Simulation summary

CdZnSSe (P3m1) was studied in PBE (remark: without LO-TO splitting), where its maximum zone-center phonon frequency (no LO-TO splitting) equals 281 cm^-1.